Compound & Space group & Case & Theory & Remark & Result \\
\hline
a Si dangling bond (backed by three C) with added NH2 near the interface of nitrided SiO2 on the polar faces of 4H-SiC & - & 0.7 Å into the 4H-SiC from interface 1, the Si face, (0001), of 4H-SiC against nitrided SiO2 & TASK & one site in one model; one charge is only metastable; a lower structure may be missing; the passivant also bonds to other atoms; its rebonding leaves an atom further out short of a bond; its depth differs with its charge; the same calculation in HSE06 missed its lab check & ε(+2/0) − E_VBM, 4H-SiC -1.14 eV; ε(+1/0) − E_VBM, 4H-SiC -3.64 eV \\
pristine Pd(111) & - & ordered monolayer of the thiol C8H18S (R-SH → RS* + ½ H2, R = octyl), Γ = 5.09 molecules nm⁻², 1/cell & BEEF-vdW on rev-vdW-DF2 geometries & this kind of calculation missed its lab check; r2SCAN+rVV10's magnetism here may be an artefact; such changes were mostly too negative & work function shift ΔΦ on coating -1.78 eV \\
the aqueous cleavage of the Si-O bond of Si(OH)3-OSi(OSiH3)3 (a cluster model of SiO2) by acid hydrolysis with H3O⁺ & - & 3 further explicit waters, etchant at 1 mol/L, associative path & r2SCAN-D4/SMD//B3LYP-D4 & this method missed its lab check; probably too high, as the hydronium must stay beside the bond & reactant-complex free energy at 25 °C, referenced to the free reactants 26.7 kJ/mol; Gibbs free energy of the first transition state (Si-O bond formation and H transfer) relative to the separated reactants at 25 °C 83.4 kJ/mol; free energy of the adduct intermediate relative to the isolated reactants at 25 °C 83.0 kJ/mol; Gibbs free energy of TS2 (Si–O bond cleavage with H transfer) relative to the separated reactants at 25 °C 82.8 kJ/mol; product-complex free energy at 25 °C, referenced to the free reactants 47.3 kJ/mol \\
HCO adsorbed on the (111) face of iridium with an existing adlayer of 1.9 EtCp/nm² & - & slab area 1.61 × 10⁻¹⁴ cm² per cell & RPBE//rev-vdW-DF2 & the same calculation in rev-vdW-DF2 missed its lab check on clean surfaces; the clean surface's cell may differ in width & shift in adsorption energy vs. the clean surface (positive if weaker) 0.19 eV \\
4H-SiC & P63mc & S on C's site next to vanadium (V, which isn't a vacancy) on Si's site, in its lowest form at each charge & r2SCAN & not checked against measurements & Ω_rel for q = +1 with E_F at the valence-band maximum 13.1 Å3; relaxation volume in charge state +1 with the Fermi level at the conduction band minimum 13.4 Å3; change in formation energy per unit tensile biaxial strain in the (001) plane for charge state +1 with the Fermi level at the valence band maximum -471 meV/%; first derivative of the defect formation energy with respect to tensile strain, [100] uniaxial stress, q = +1, Fermi level pinned at the top of the valence band -188 meV/% \\
oxygen at an interstitial site near the junction of orthorhombic-phase Hf0.5Zr0.5O2(100) and amorphous Al2O3 & - & on the a-Al2O3 side, 4.1 Å from interface 1, bonds to Al: 3 at charge 0, 3 at charge -2 & r2SCAN & one site in one model; a metastable level in HSE06; the defect moves or rebonds away from this site; its depth differs with its charge; the same calculation in HSE06 missed its lab check & thermodynamic transition level (0/-1) with respect to the valence band maximum of orthorhombic Hf0.5Zr0.5O2 1.81 eV \\
N at a subsurface interstitial site of Mo(100) & - & nitrogen overlayer of 5.0 atoms/nm² (4 per cell), most loosely bound atom at its most stable interstitial site within a depth of 2.15 Å, others left adsorbed & BEEF-vdW on rescaled rev-vdW-DF2 geometries & the same calculation in rev-vdW-DF2 missed its lab check on pure metals & energy relative to adsorbed N 2.37 eV \\
otherwise clean Si(001)-2×1 under +1.5% in-plane strain & - & reaction SiH2Cl* → SiHCl* + H* (decomposition of an adsorbed fragment; the group's H moves to a surface Si atom that is two bonds from its site) at the two atoms of one dimer (Si-SiH2Cl and Si-Cl), slab model with a 2.44 nm² lateral cell & r2SCAN+rVV10 & a bare dimer is flat rather than buckled in some state; on this stretched face a flat dimer may be lower; the reference surface relaxed to a lower form & ZPVE correction to the activation barrier -0.10 eV \\
zero-bias MIM junction of FE Hf0.5Zr0.5O2(111) (Pca2_1) with Ru(0001) on both sides & - & film 6 cation planes thick, ordered alloying, hcp Ru at the film's in-plane lattice constant, sharp monodomain, cubic fluorite reference for P, Ta monolayer substituting the top electrode's film-side first plane, polarization pointing from the bottom interface toward the top & r2SCAN+rVV10 & not checked against measurements; the film became distorted at an interface & out-of-plane polarization at the film center normalized to the bulk value 81 % \\
wurtzite AlN & P6_3mc, hexagonal & Mg–Zn defect pair (Mg_Al–Zn_Al), charge 0, spin 1, about Cs symmetry, nucleus: Al with 4 N at 1.88 to 1.93 Å, 4.94 Å from the atom with the most spin & DD-PBE0 on HSE06 geometries & the isotropic part lacks core polarization & isotropic ²⁷Al HFCC -10.0 MHz; b(²⁷Al) = (A_∥ − A_iso)/2 0.66 MHz \\
amorphous ternary oxide containing indium and gallium in a mole ratio of 2 to 1 & - & Ga atom (with a share of the trapped electrons; neighbours O at 1.82, 1.86, 1.92 and 1.94 Å; nearest metal In at 3.01 Å; 1.99 Å from the defect) at an O vacancy (charge 0; the missing O was bonded to 1 In and 2 Ga; nearest metals Ga at 1.7 Å, Ga at 2.0 Å, In at 2.4 Å, In at 2.9 Å and Ga at 3.7 Å) & r2SCAN & such values missed their lab check; a learned potential made the glass; it may ionize in a larger cell & ⁷¹Ga quadrupole coupling C_Q (eQV_zz/h) 14.5 MHz; quadrupolar asymmetry 0.81 \\
a bilayer of PtSSe (Se-Pt-S from the bottom) on HfS2 midway between AbC AbC and AbC BcA stacking & - & sites lettered from the bottom, anions in capitals, strained to a common lattice & rev-vdW-DF2 & not checked against measurements & electrostatic potential step Δφ across the slab (vacuum above minus below) -671.1 mV \\
O interstitial in an amorphous In-Ga mixed oxide (In:Ga = 1:1 by moles of metal) & - & charge 0, as a peroxide ion, with O bonded to Ga at 1.94 Å, In at 2.27 Å, and O bonded to Ga at 1.89 Å, Ga at 2.07 Å & r2SCAN & a learned potential made the glass & bond distance R_O–O 1.470 Å; highest harmonic frequency from a partial Hessian of the defect atoms only 888 cm^-1; mean Bader atomic charge Q_B of the specified O atoms -0.71 e \\
adsorbed SiH3SiH2SiH2 on the Si-terminated (111) surface of C54-phase TiSi2 at a CH3CH(CH3)O precoverage of 4.4 nm⁻² & - & slab area 1.36 × 10⁻¹⁴ cm² per cell & rev-vdW-DF2 & the surface itself rearranges; the layer rearranges into a higher form than its reference, and a lower one may exist; the layer has a lower arrangement that the search missed; the search may have missed a lower arrangement of the layer & net QTAIM charge on the adsorbate -0.19 e; ΔΦ_ads 0.37 eV; largest harmonic frequency of the adsorbed species 2152 cm^-1 \\
rocksalt MgO & - & Na–H defect pair (Na_Mg–H_i), charge 0, Cs symmetry, atom: the defect's Na, with 1 H and 6 O as neighbours & r2SCAN & - & Einstein frequency along the stiffest axis (all other atoms fixed) 409 cm^-1; Einstein wavenumber along the intermediate principal axis (all other atoms fixed) 335 cm^-1; lowest principal Einstein frequency of the atom with the rest of the lattice held fixed 331 cm^-1 \\
gaseous InH2(OEt) & - & name: ethoxodihydridoindium & binary-encounter-Bethe (BEB) theory on G0W0 levels//ωB97X-D3(BJ) & not checked against measurements & total electron impact ionisation cross-section at 70 eV 12.9 Å²; total electron impact ionisation cross-section at 100 eV 12.8 Å²; total electron impact ionisation cross-section at 200 eV 10.5 Å²; total electron impact ionisation cross-section at 500 eV 6.37 Å²; total electron impact ionisation cross-section at 1000 eV 3.93 Å² \\
AlHf & Cmcm, orthorhombic & C–vacancy defect pair (C_i–V_Al), in a hole beside the vacant site & r2SCAN & not checked against measurements & formation energy relative to that of off-center C on Al's site -0.42 eV \\
reaction SiH(OH)2-SiH3 + NH2O⁻ (Si-Si cleavage, aqueous, Si cluster model) & - & with 3 extra explicit water molecules and 1 M etchant, via an associative route & PBE0-D3(BJ)/SMD//B3LYP-D4 & this method missed its lab check & product-complex free energy at 25 °C, referenced to the free reactants -102.9 kJ/mol \\
MgZnO2 (Pmc21) with Zr on 6.25% of the Mg sites (1.3×10²¹ cm⁻³) & - & ordered alloy, periodic array of neutral dopants, at the undoped r2SCAN lattice, no spin-orbit coupling & TASK on r2SCAN geometries & not checked against measurements & penetration of the Fermi level into the rigid conduction band of the undoped host filled with as many electrons 1.484 eV; D(E_F) for rigid bands of the pure host at matched electron density 3.4e+21 per eV per cm³ \\
pristine Al(111) & - & N atom (bonded to 2 C and Si, and to Al of the surface) of intact adsorbed SiH3(NMe2), adsorbed at an areal density of 0.91/nm² & r2SCAN on r2SCAN+rVV10 geometries & - & Bader atomic charge q(N) in the electronic ground state -1.60 e; net Bader charge of the core-ionized nitrogen atom, core-hole charge included -1.38 e; Bader electrons gained by the adsorbate upon core-hole creation (overestimates the charge transfer) 0.41 \\
HfS2:Nb (space group P-3m1) with Nb substituting 2.08% of Hf, [Nb_Hf] = 3.1×10²⁰ cm⁻³ & - & bulk layered crystal, periodic array of neutral dopants, at the undoped r2SCAN+rVV10 lattice, site symmetry 2/m & r2SCAN+rVV10 & not checked against measurements; another form is close in energy, and other methods may prefer it & average Nb nearest-neighbor distance 2.512 Å; min. NN distance of Nb 2.477 Å; maximum nearest-neighbour distance of Nb 2.529 Å; displacement of the Nb atom from its ideal lattice site 0.00 Å; net magnetic moment per dopant 1 Bohr magnetons; average nearest-neighbor distance of the replaced atom in the undoped crystal 2.539 Å \\
AlClF2(a) → AlClF(a) + F(a) on the Al-terminated (10-11) face of Ni2Al3 & - & - & harmonic transition-state theory on optB88-vdW//rev-vdW-DF2 & the same calculation in rev-vdW-DF2 missed its lab check on barriers & log10 k_fwd (s⁻¹) at 200 °C 7.5; log10 k_fwd (s⁻¹) at 300 °C 8.5; log10 k_fwd (s⁻¹) at 400 °C 9.2; 300 °C reverse rate constant per site at unit coverages, log10(k/s⁻¹) 11.2; log10 of the probability of reaction per surface impingement from the gas at 300 °C 0.0 \\
TiN(001)/a-Al2O3/TiN(001) MIM structure with 5.2 added oxygen atoms per nm² & - & Ti atom (bonded to 5 N at 2.05 to 2.16 Å; 2.2 Å from the defect's centre; 4.3 Å into the electrode from the electrode's other outer plane) at an N vacancy (4.3 Å into the electrode from the electrode's outer plane) in a stack & LAK ΔSCF on r2SCAN geometries & atoms' shifts narrowly missed their lab check; one small model of the interface; the stack has a lower, rebuilt form & Ti 2p core-level shift relative to the same atom in the defect-free structure -0.30 eV \\
gaseous Mg(EtCp)(OH) & - & name: (ethylcyclopentadienyl)(hydroxo)magnesium & ωB97M-V//ωB97X-D3(BJ) & - & C 2p character of the orbital vacated on vertical ionization 94 %; r_rms (ionized orbital, vertical ionization) 1.9 Å \\
monoclinic Ga2O3 & - & S–vacancy defect pair (S_O–V_O), first O site 3-coordinate by Ga, mean 1.91 Å, second O site 4-coordinate by Ga, mean 2.01 Å, spin-only moments 0 μB (charge +2) and 1 μB (charge +1), charge +1 in a higher-lying local minimum & DD-r2SCAN + one-dimensional multiphonon theory with HSE06 coupling & one charge is never the lowest (negative U); from an extrapolated curve; near or past the s-wave limit, so it only shows fast capture; such values missed their lab check badly, and real capture can be far faster & direct multiphonon electron capture cross-section at 300 K, charge state +2 1e-11 cm² \\
oxo-transfer reaction IrCl(CO)3 + N2O → IrOCl(CO)3 + N2 in the gas phase & - & - & ωB97M-V//ωB97X-D3(BJ) & - & Eckart tunneling coefficient of the highest-lying transition state at 100 °C 1.3; Eckart tunneling coefficient of the highest-lying transition state at 200 °C 1.2; Eckart tunneling coefficient of the highest-lying transition state at 300 °C 1.1; Eckart tunneling coefficient of the highest-lying transition state at 400 °C 1.1 \\
initially unpassivated GaAs(110) with hydrogen adsorbed to an areal density of 8.9 atoms/nm² & - & reaction H(g) → H(surface), periodic surface cell, 1.35 nm² in area & RPBE//r2SCAN+rVV10 & r2SCAN+rVV10 missed its lab check on metals & mean reaction energy between zero coverage and this coverage -2.28 eV \\
CpH adsorbed on Al/Cu-terminated θ-CuAl2(101) & - & - & RPBE//rev-vdW-DF2 & the same calculation in rev-vdW-DF2 missed its lab check & adsorption energy E_ads (negative = bound) 0.35 eV; formation energy relative to CH4(g) and H2(g) 6.85 eV \\
bare Ge(001)-2×1 surface & - & reaction SnCl2(g) → SnCl2* (addition to dangling bonds; the Sn atom bridges the two sites) at neighbouring atoms of two dimers in one row (bare Ge and bare Ge), slab model with a 2.56 nm² lateral cell & rev-vdW-DF2//r2SCAN+rVV10 & r2SCAN+rVV10 missed its lab check on barriers; a barrierless path may exist; a lower path may exist; other bonds change too; the saddle may be that of another motion & ΔE‡_rev 0.43 eV \\
monoclinic ZrO2 & - & Mg–H defect pair (Mg_Zr–H_i), charge 0, spin 1/2, about C1 symmetry, nucleus: Zr with 7 O at 2.05 to 2.31 Å, 2.12 Å from the atom with the most spin & HSE06 & this charge is never the stable one; the isotropic part is numerically unsure by about 3 MHz; the isotropic part lacks core polarization & isotropic hyperfine parameter a for zirconium-91 10.3 MHz \\
adsorbate-free cubic-phase TaN(100) with structural distortion & - & surface Ta atom (bonded to 5 N, and to N of the adsorbate; 0.3 Å below the adsorbate-free surface's top heavy atom) beside intact adsorbed NO, adsorbed at an areal density of 0.65/nm² & r2SCAN on r2SCAN+rVV10 geometries & the thin slab distorts; the surface is metastable, as it has a lower form; a bond of the surface opens & Bader atomic charge q(Ta) in the electronic ground state 2.24 e; net Bader charge of the core-ionized tantalum atom, core-hole charge included 1.83 e \\
short-circuited TiN(111)/Hf0.5Zr0.5O2(001)/TiN(111) capacitor with a polar Pca2_1 film and Ti-terminated electrodes & - & 8 cation layers, ordered alloy, rock-salt TiN pseudomorphic to the film, abrupt, single domain, P = 0 for cubic fluorite, electrode metal of the first plane at the top interface substituted by Mo, P pointing at the top interface & TASK on r2SCAN+rVV10 geometries & the same calculation in HSE06 missed its lab check & electron injection barrier at the electrode from which the polarization points away 1.25 eV; electron barrier Φ_e at the interface with positive bound polarization charge 2.31 eV; hole barrier height for polarization directed away from the interface 4.11 eV; hole Schottky barrier height with polarization pointing toward the interface 3.05 eV \\